Simulation summary

Within hybrid DFT (HSE06), Zr on Si's site in α-quartz SiO2 (P3221) (charge -1, spin 1/2, about C2 symmetry, nucleus: Zr with 4 O at 2.00 to 2.02 Å, part of the defect and with the most spin) (remark: a lower, rearranged state exists) is found to have a spin-up minus spin-down electron count in the atom's Voronoi cell of 0.644 electrons, an atomic s spin population ρs (PAW sphere) of 0.088 electrons, a PAW-sphere p spin population of the atom of -0.004 electrons, a Nd↑ − Nd↓ in the atom's PAW sphere of 0.393 electrons and a f-orbital spin population in the atom's PAW sphere of 0.001 electrons.

Within r2SCAN on HSE06 geometries, interstitial W in monoclinic HfO2 (P21/c) (charge -3, spin 1/2, about C1 symmetry, nucleus: W with 4 O at 2.09 to 2.23 Å and 6 Hf at 2.57 to 2.75 Å, part of the defect and with the most spin) (remark: this charge is never the stable one) is found to have a spin-up minus spin-down electron count in the atom's Voronoi cell of 0.455 electrons.

The point defect Fe_Si in sinoite (disilicon dinitride oxide) (charge -2, spin 2, about C1 symmetry, nucleus: Si with 1 O at 1.65 Å and 3 N at 1.65 to 1.75 Å, 3.06 Å from the atom with the most spin) was studied in DD-PBE0 on HSE06 geometries, where its spin-up minus spin-down electron count in the atom's Voronoi cell equals 0.008 electrons.

Ge on Zr's site in monoclinic ZrO2 (P21/c) (charge +1, spin 1/2, about C1 symmetry, nucleus: O with 4 Zr at 2.15 to 2.29 Å, 2.53 Å from the atom with the most spin) was studied in r2SCAN on HSE06 geometries, where its spin-up minus spin-down electron count in the atom's Voronoi cell equals 0.026 electrons.

The point defect H_i in hexagonal lanthanum sesquioxide (P-3m1) (charge 0, spin 1/2, about D3d symmetry, nucleus: La with 7 O at 2.35 to 2.75 Å, 4.81 Å from the atom with the most spin, mean of 6 alike) was studied in hybrid DFT (HSE06) (remark: this charge is never the stable one), where its spin-up minus spin-down electron count in the atom's Voronoi cell equals 0.003 electrons, its PAW-sphere p spin population of the atom equals 0.001 electrons, its Nd↑ − Nd↓ in the atom's PAW sphere equals 0.001 electrons and its f-orbital spin population in the atom's PAW sphere equals 0.001 electrons.

Within DD-PBE0 on HSE06 geometries, V_Si–V_C in 4H-carborundum (4H polytype, charge -3, spin 1/2, on the hexagonal site of C and the quasi-cubic site of Si, about Cs symmetry, nucleus: Si with 3 C at 1.87 to 1.90 Å, with the most spin) is found to have a spin-up minus spin-down electron count in the atom's Voronoi cell of 0.379 electrons.

Within hybrid DFT (HSE06), Au on Si's site in diamond cubic Si (Fd-3m) (charge 0, spin 1/2, about C1 symmetry, nucleus: Si with 4 Si at 2.35 to 2.36 Å, 3.81 Å from the atom with the most spin) (remark: not the lowest state that a search found; the ground state is unsure) is found to have a spin-up minus spin-down electron count in the atom's Voronoi cell of 0.033 electrons, an atomic s spin population ρs (PAW sphere) of 0.002 electrons, a PAW-sphere p spin population of the atom of 0.013 electrons and a Nd↑ − Nd↓ in the atom's PAW sphere of 0.001 electrons.

The point defect Cu_Hf in HfZrO4 (hafnium zirconate) (Pc) (polar orthorhombic phase, Hf and Zr in alternate (001) planes, charge 0, spin 3/2, about C1 symmetry, nucleus: Cu with 6 O at 1.96 to 2.17 Å, part of the defect and with the most spin) was studied in PBEsol on HSE06 geometries (remark: a lower, rearranged state exists), where its spin-up minus spin-down electron count in the atom's Voronoi cell equals 0.892 electrons.

The point defect C_i in beta-trisilicon tetranitride (P63/m) (charge -1, spin 1/2, about Cs symmetry, nucleus: Si with 3 N at 1.72 to 1.74 Å and 1 C at 1.85 Å, 2.52 Å from the atom with the most spin, mean of 2 alike) was studied in r2SCAN on HSE06 geometries, where its spin-up minus spin-down electron count in the atom's Voronoi cell equals 0.031 electrons.

Within DD-PBE0 on HSE06 geometries, V_Ga–N_As in GaAs (gallium monoarsenide) (charge -1, spin 1, about Cs symmetry, nucleus: Ga with 4 As at 2.46 to 2.49 Å, 4.5 Å from the atom with the most spin, mean of 2 alike) is found to have a spin-up minus spin-down electron count in the atom's Voronoi cell of 0.034 electrons.

V_Si–V_Ge in zinc-blende SiGe (an ordered alloy, charge -1, spin 1/2, about C1 symmetry, nucleus: Ge with 3 Si at 2.41 to 2.49 Å, 3.61 Å from the atom with the most spin) was studied in DD-PBE0 on HSE06 geometries (remark: the ground state is unsure; sensitive to the k-mesh), where its spin-up minus spin-down electron count in the atom's Voronoi cell equals 0.171 electrons.

Within PBEsol on HSE06 geometries, the point defect V_Hf in zircon-type hafnium(IV) silicate (charge +2, spin 1, about C2 symmetry, nucleus: Si with 4 O at 1.57 to 1.72 Å, 3.37 Å from the atom with the most spin, mean of 2 alike) (remark: the state is in doubt) is found to have a spin-up minus spin-down electron count in the atom's Voronoi cell of -0.001 electrons.